{"compound": "Al5BiP4", "space_group": "P21", "method": "r2SCAN meta-GGA", "density ρ [g/cm3]": 3.47, "formation energy with respect to competing phases [meV atom⁻¹]": 48, "atomisation energy per atom [eV/atom]": 3.93}
{"compound": "MnN2", "space_group": "Fd-3m, #227", "method": "r2SCAN meta-GGA", "ΔHf [eV/atom]": 0.42}
{"compound": "B2 RbBr", "experimental value": "RbBr (Fm-3m): shear modulus = 6.5 GPa (298 K, Hill average of single-crystal elastic constants, ultrasonic); RbBr (NaCl structure, Fm-3m): Young's modulus = 16.71 GPa (polycrystal, 298 K, Voigt-Reuss-Hill average of single-crystal constants, from single-crystal elastic constants)", "method": "r2SCAN+rVV10", "elastic shear modulus [GPa]": 12, "modulus of elasticity [GPa]": 30}
{"compound": "(011) KTlBr4 surface", "space_group": "P212121, #19", "method": "r2SCAN+rVV10", "surface energy per unit area [J/m2]": 0.19}
{"compound": "CoAl2", "space_group": "P21/c, #14", "method": "r2SCAN meta-GGA", "remark": "the magnetic order is undecided", "net magnetic moment μ [Bohr magnetons per atom]": 0.08}
{"compound": "TeS5", "space_group": "C2, #5", "method": "the RPA on the rivals' mixture (on r2SCAN's orbitals)", "RPA energy with respect to decomposition products [meV atom⁻¹]": 51}
{"compound": "CuPd2F6", "space_group": "P21/c, #14", "method": "r2SCAN meta-GGA", "density ρ [g/cm3]": 5.47, "formation energy with respect to competing phases [meV atom⁻¹]": 8, "atomisation energy per atom [eV/atom]": 3.47}
{"compound": "Ti2Mo3Al5", "space_group": "Cmmm", "method": "r2SCAN meta-GGA", "density ρ [g/cm3]": 5.63, "formation energy with respect to competing phases [meV atom⁻¹]": 93, "atomisation energy per atom [eV/atom]": 4.71, "DOS at EF [per eV per atom]": 0.69}
{"compound": "Li2SrNiCuN2", "space_group": "I-4m2", "method": "GGA-PBEsol", "density ρ [g/cm3]": 4.62, "formation energy with respect to competing phases [meV atom⁻¹]": 14, "DOS at EF [per eV per atom]": 0.28}
{"compound": "Mg3SiPN5", "space_group": "P1, #1", "method": "r2SCAN+rVV10", "atomic volume [A^3/atom]": 10.7}
{"compound": "ScZn2Ga", "space_group": "Cm", "method": "r2SCAN meta-GGA", "density ρ [g/cm3]": 6.12, "formation energy with respect to competing phases [meV atom⁻¹]": 48, "atomisation energy per atom [eV/atom]": 2.88, "DOS at EF [per eV per atom]": 0.39}
{"compound": "Cu5AuSn2", "space_group": "Pmm2, #25", "method": "r2SCAN meta-GGA", "atomic volume [A^3/atom]": 15.0}
{"compound": "ZrO2", "space_group": "P42/nmc", "system": "(102) surface", "experimental value": "ZrO2 (tetragonal, P42/nmc): mean surface energy = 0.9 J/m² (nanostructure, surface enthalpy, nanocrystalline samples, area from XRD crystallite size, oxide melt solution calorimetry)", "method": "r2SCAN meta-GGA", "surface energy per unit area [J/m2]": 1.24}
{"compound": "Gd2MgO4", "space_group": "P21/m, #11", "method": "r2SCAN meta-GGA", "calculated Eg^dir [eV]": 3.99}
{"compound": "MnReN2", "space_group": "R3m, #160", "method": "r2SCAN meta-GGA", "remark": "the magnetic order is undecided", "largest local moment [μB]": 3.46, "volume magnetization μ0M [T]": 1.10, "Fermi-level spin polarization magnitude [%]": 54}
{"compound": "CsGe", "space_group": "I41/acd, #142", "method": "HSE06 hybrid DFT", "calculated energy band gap [eV]": 1.50}
{"compound": "Bi2O3", "space_group": "P-421c, #114", "experimental value": "band gap = 2.58 eV (β, indirect)", "method": "HSE06 hybrid DFT", "calculated energy band gap [eV]": 2.68}
{"compound": "K2Na7Sb3", "space_group": "P-3m1, #164", "system": "light: sun, lifetime: 1, gap: HSE06, bands: semilocal", "method": "a photovoltaic cell's simulation (drift-diffusion, with HSE06's gap and AMSET on r2SCAN's bands)", "photovoltaic efficiency η in sunlight [%]": 15.0, "PV cell open circuit voltage under solar irradiation [V]": 0.58, "short-circuit current density Jsc normalized to solar irradiance [mA/W]": 357, "J–V curve fill factor under solar irradiation [%]": 73}
{"compound": "Mg2VSe4F", "space_group": "C2/m, #12", "method": "r2SCAN+rVV10", "remark": "the magnetic order is undecided", "largest local moment [μB]": 1.93, "volume magnetization μ0M [T]": 0.00, "Fermi-level spin polarization magnitude [%]": 0.00, "energetic preference for ferromagnetism over the lowest-lying alternative ordering [meV per magnetic atom]": -3}
{"compound": "Mg2IrO4", "space_group": "Imma, #74", "method": "r2SCAN meta-GGA", "ΔHf [eV/atom]": -2.03}
{"compound": "Nb2V4O9", "space_group": "P-3c1, #165", "method": "HSE06 hybrid DFT", "calculated Eg^dir [eV]": 1.39}
{"compound": "Ca3As2", "space_group": "P-3m1, #164", "experimental value": "Ca3As2 (phase not stated): density = 3.03 g/cm³", "method": "r2SCAN+rVV10", "density ρ [g/cm3]": 3.21, "atomisation energy per atom [eV/atom]": 3.91}
{"compound": "Cr2NiIn", "space_group": "Cmm2, #35", "method": "r2SCAN meta-GGA", "density ρ [g/cm3]": 7.57, "formation energy with respect to competing phases [meV atom⁻¹]": 89, "atomisation energy per atom [eV/atom]": 3.53, "DOS at EF [per eV per atom]": 0.36}
{"compound": "PbMgCd4O2(OH)6F4", "space_group": "Pm, #6", "method": "r2SCAN+rVV10", "ΔHf [eV/atom]": -1.67}
{"compound": "TlAgS", "space_group": "Pnma, #62", "method": "r2SCAN meta-GGA", "calculated energy band gap [eV]": 0.66}
{"compound": "CoAg6Sn", "space_group": "P4/nmm", "method": "r2SCAN meta-GGA", "atomic volume [A^3/atom]": 17.5}
{"compound": "Ca3Fe2Pd2As4", "space_group": "C2/m, #12", "system": "double counting: fixed, bands: r2scan, kelvin: 600", "method": "r2SCAN+DMFT at 600 K with a fixed double counting", "DMFT magnetic-ion character of the band-edge states (lesser of the two edge values, 0 if there is no gap or a broad band defines it) [%]": 0.00}
{"compound": "LiPN2", "space_group": "I-42d", "method": "r2SCAN+rVV10", "compression modulus [GPa]": 148}
{"compound": "BaCo4Pt2", "space_group": "P-3", "method": "r2SCAN meta-GGA", "atomic volume [A^3/atom]": 17.3}
{"compound": "Sr4BiO7", "space_group": "P21, #4", "method": "HSE06 hybrid DFT", "calculated Eg^dir [eV]": 2.40}
{"compound": "MoO", "space_group": "Pm-3m, #221", "method": "r2SCAN meta-GGA", "ΔHf [eV/atom]": -1.39}
{"compound": "P2Se5", "space_group": "P-1, #2", "system": "ISPIN = 1", "method": "r2SCAN+rVV10", "calculated Eg^dir [eV]": 1.25}